DFT results

La2GaAl5 (space group Amm2), Si substituting for Ga, 1 in 4
functional: r2SCAN+SOC
remark: doubtful
ΔE_sub: 0.1 eV